First-principles data

Within r2SCAN, TaPdZn2 in P4/mmm is found to have a field gradient Vzz (Ta) of 20.7 ×10²¹ V/m², a field gradient's asymmetry (Ta) of 0.00, a quadrupole coupling size (Ta) of 1585 MHz, a highest NQR line (Ta) of 340 MHz, a field gradient Vzz (Pd) of 2.71 ×10²¹ V/m² and a field gradient's asymmetry (Pd) of 0.00. YNi2Rh3 in P6/mmm was studied in r2SCAN, where its field gradient Vzz (Rh) equals 1.58 ×10²¹ V/m² and its field gradient's asymmetry (Rh) equals 0.67. SrPb2Sb2 in R-3m was studied in r²SCAN+rVV10, where its field gradient Vzz (Sb) equals -8.13 ×10²¹ V/m², its field gradient's asymmetry (Sb) equals 0.00, its quadrupole coupling size (Sb) equals 107 MHz and its highest NQR line (Sb) equals 32.0 MHz. Within r2SCAN, Mg2SbH in P21/m is found to have a field gradient Vzz (Sb) of -1.14 ×10²¹ V/m², a field gradient's asymmetry (Sb) of 0.91, a quadrupole coupling size (Sb) of 14.9 MHz, a highest NQR line (Sb) of 4.00 MHz, a field gradient Vzz (H) of 0.86 ×10²¹ V/m² and a field gradient's asymmetry (H) of 0.20. Within r2SCAN, Mg2AgGa in P4/mmm is found to have a field gradient Vzz (Mg) of -0.19 ×10²¹ V/m², a field gradient's asymmetry (Mg) of 0.00, a quadrupole coupling size (Mg) of 0.915 MHz, a highest NQR line (Mg) of 0.274 MHz, a field gradient Vzz (Ag) of 0.56 ×10²¹ V/m² and a field gradient's asymmetry (Ag) of 0.00. Ni4CuN in C2/c was studied in r2SCAN, where its field gradient Vzz (Cu) equals 0.68 ×10²¹ V/m², its field gradient's asymmetry (Cu) equals 0.11, its quadrupole coupling size (Cu) equals 3.63 MHz, its highest NQR line (Cu) equals 1.82 MHz, its field gradient Vzz (N) equals -0.80 ×10²¹ V/m² and its field gradient's asymmetry (N) equals 0.67. Mg3Ir2In2 in R-3m was studied in r2SCAN, where its field gradient Vzz (In) equals 18.4 ×10²¹ V/m², its field gradient's asymmetry (In) equals 0.00, its quadrupole coupling size (In) equals 343 MHz and its highest NQR line (In) equals 57.1 MHz. AgSe2 in C2/m was studied in r²SCAN+rVV10, where its field gradient Vzz (Ag) equals 12.1 ×10²¹ V/m² and its field gradient's asymmetry (Ag) equals 0.11. Within r2SCAN, Cr5Mn6Al in Cmmm is found to have a field gradient Vzz (Al) of 0.31 ×10²¹ V/m², a field gradient's asymmetry (Al) of 0.01, a quadrupole coupling size (Al) of 1.09 MHz and a highest NQR line (Al) of 0.327 MHz. Pt4GaGe in P4/mmm was studied in r2SCAN, where its field gradient Vzz (Ga) equals 0.04 ×10²¹ V/m², its field gradient Vzz (Ge) equals 0.13 ×10²¹ V/m², its field gradient's asymmetry (Ge) equals 0.00, its quadrupole coupling size (Ge) equals 0.599 MHz and its highest NQR line (Ge) equals 0.100 MHz. La3Fe4Si4 in I-43m was studied in r2SCAN, where its field gradient Vzz (Si) equals -2.74 ×10²¹ V/m² and its field gradient's asymmetry (Si) equals 0.00. La5SnBi4 in I4/m was studied in r²SCAN+rVV10, where its field gradient Vzz (Sn) equals 4.69 ×10²¹ V/m², its field gradient's asymmetry (Sn) equals 0.00, its field gradient Vzz (Bi) equals 2.33 ×10²¹ V/m², its field gradient's asymmetry (Bi) equals 0.23, its quadrupole coupling size (Bi) equals 23.8 MHz and its highest NQR line (Bi) equals 3.95 MHz.